| formula | symmetry | system | method | remark | result |
|---|---|---|---|---|---|
| P-421c Pd4S(100) on F-43m GaN(110) | - | - | r²SCAN+rVV10 | this method failed a lab check: work of separation | interface separation energy 2.24 J/m2 |
| monoclinic hafnium tin oxide Hf3SnO8 | P2, No. 3 | - | DFT (r2SCAN) | - | total magnetic moment per atom 0.00 Bohr magnetons per atom |
| AlAs(110) covered by ZrRh3(110) | - | - | r²SCAN+rVV10 | - | shortest interatomic distance across the interface 2.26 Å; interfacial dipole energy -0.175 eV |
| Ru2Si on GaP(110) | - | - | r²SCAN with HSE06 band edges | this method failed a lab check: a barrier's change between two contacts on one III–V crystal; this method failed a lab check: a barrier's change between two nitrides or other such compounds on Si or Ge | Schottky barrier height for electrons 1.36 eV; Schottky barrier height for holes 0.879 eV |
| cubic C(111) covered by Ga(001) | - | - | r²SCAN+rVV10 | - | shortest interatomic distance across the interface 2.01 Å |
| Ar(100) covered by Sb2Se3(100) | - | - | r²SCAN+rVV10 | - | interface separation energy 0.0938 J/m2; shortest interatomic distance across the interface 3.78 Å; interfacial dipole energy 0.119 eV |
| AlSb/In0.625Al0.375As heterostructure, pseudomorphic on GaAs0.25Sb0.75(110) | - | - | HSE06 + SOC | - | CBO (In0.625Al0.375As relative to AlSb) -0.636 eV; VBO (AlSb relative to In0.625Al0.375As) 0.571 eV; computed band gap of AlSb 1.04 eV; computed band gap of In0.625Al0.375As 0.971 eV |
| ScAs(100) covered by In(110), fit 2 | - | - | r²SCAN+rVV10 | - | interface separation energy 0.888 J/m2; shortest interatomic distance across the interface 2.82 Å; contact potential V_c -0.296 eV |
| Al3Sc(111) on Si-ended Ti3SiC2(0001) (312 MAX structure) | - | - | r²SCAN+rVV10 | - | work of interfacial separation per unit area 2.55 J/m2; work of adhesion (capped at twice the metal surface energy) 2.55 J/m2; equilibrium wetting angle θ_eq 45.4 °; interfacial spacing d 2.19 Å |
| CoGa3(111)/c-BN(111)B contact | - | - | r²SCAN+rVV10 with HSE06 band edges | this method failed a lab check: a barrier's change between two metals on one substrate | Schottky barrier height for electrons 4.17 eV; Schottky barrier height for holes 1.62 eV |
| Fm-3m MgO(100) on F-43m CdS(100) | - | - | r²SCAN+rVV10 | - | interface separation energy 0.650 J/m2; shortest interatomic distance across the interface 2.33 Å; interfacial dipole energy -0.666 eV |
| Ca2Nb2O7 | Fd-3m | (110) surface | DFT (r2SCAN) | - | surface energy per unit area 1.43 J/m2 |
| Cu(100) covered by SrNbO3(101), fit 2 | - | - | r²SCAN+rVV10 | - | interface separation energy 1.74 J/m2; shortest interatomic distance across the interface 2.14 Å; contact potential V_c -2.51 eV |
| trigonal Y2Ga7 intermetallic | P-3m1, No. 164 | (11-20)-oriented surface | DFT (r2SCAN) | - | vacuum work function 4.08 eV |
| Bi(01-12)–SnS monolayer interface | - | - | r²SCAN+rVV10 with HSE06 band edges | this method failed a lab check: a barrier's change between two contacts, against spectra | Schottky barrier height for electrons 0.986 eV; Schottky barrier height for holes 1.15 eV |
| Pm-3m Ti3AlN(111) on Pnma YAlO3(110), fit 2 | - | - | r²SCAN+rVV10 with HSE06 band edges | this method failed a lab check: a barrier's change between two metals on one substrate | Schottky barrier height for electrons 2.86 eV; Schottky barrier height for holes 4.49 eV |
| Ca4P2O(101) covered by BaCu2O2(112) | - | - | r²SCAN+rVV10 | - | interface separation energy 1.60 J/m2; shortest interatomic distance across the interface 2.19 Å; interfacial dipole energy 0.683 eV |
| SnS on MoTe2 | - | - | r²SCAN+rVV10 with HSE06 band edges | this method failed a lab check: barrier for holes | VBO (MoTe2 relative to SnS) 0.0172 eV |
| ZrSi2(021) covered by Li(110), fit 4 | - | - | r²SCAN+rVV10 | - | interface separation energy 1.94 J/m2; shortest interatomic distance across the interface 2.49 Å; contact potential V_c -1.66 eV |
| I4/mmm SrGa4(103) on P-3m1 BaMg2As2(10-11) | - | - | r²SCAN+rVV10 | this method failed a lab check: work of separation | interface separation energy 1.02 J/m2 |
| Ti0.9Al0.1O1.95/GaN stack | - | - | r²SCAN with hybrid band edges | a learned potential made the glass | VBO (GaN relative to Ti0.9Al0.1O1.95) 0.929 eV |
| P63/mmc LaSeF(10-10) on Fm-3m PrN(100) | - | - | r²SCAN+rVV10 with HSE06 band edges | 4f levels left out | VBO (LaSeF relative to PrN) -1.75 eV; CBO (LaSeF relative to PrN) 0.284 eV |
| Zn(0001) covered by WB(001), fit 2 | - | - | r²SCAN+rVV10 | - | interface separation energy 2.37 J/m2; shortest interatomic distance across the interface 2.30 Å; contact potential V_c 0.496 eV |
| tetragonal Mn3Fe3Ga2 intermetallic | P-4m2, No. 115 | - | DFT (r2SCAN) | - | compression modulus 112 GPa |
| monoclinic double perovskite strontium yttrium niobate | - | - | r²SCAN with HSE06's edges | - | Φ_Bn (Al(001) contact, r2SCAN with HSE06 band edges) 0.57 eV; Schottky barrier height for holes φ_Bp against aluminum (001), calculated with r2SCAN and HSE06 band-edge positions 4.33 eV |
| orthorhombic Ti3GeO8(110) | C222, No. 21 | - | DFT (r2SCAN) | - | surface energy per unit area 1.02 J/m2 |
| ZnSe(100) covered by Cu3Sn(001) | - | - | r²SCAN+rVV10 | this method failed a lab check: work of separation | interface separation energy 0.820 J/m2 |
| ScNiSb(110)/cubic ZnS(110) interface | - | - | r²SCAN+rVV10 with HSE06 band edges | - | VBO (ScNiSb relative to ZnS) 2.17 eV; CBO (ScNiSb relative to ZnS) -0.870 eV |
| SrMg2Bi2(0001) covered by Xe(111) | - | - | r²SCAN+rVV10 | - | interface separation energy 0.155 J/m2; shortest interatomic distance across the interface 3.54 Å; interfacial dipole energy -0.333 eV |
| Nb2Se(100)/LaInO3(100) contact | - | - | r²SCAN+rVV10 with HSE06 band edges | this method failed a lab check: a barrier's change between two metals on one substrate | Schottky barrier height for electrons 1.11 eV; Schottky barrier height for holes 3.24 eV |
| HfO2(010) (Pbca) covered by Au(111), fit 2 | - | - | r²SCAN+rVV10 | - | shortest interatomic distance across the interface 2.21 Å |
| Re(0001)/AlN(11-20) contact | - | - | r²SCAN+rVV10 with HSE06 band edges | this method failed a lab check: a barrier's change between two metals on one substrate | Schottky barrier height for electrons 3.00 eV; Schottky barrier height for holes 2.65 eV |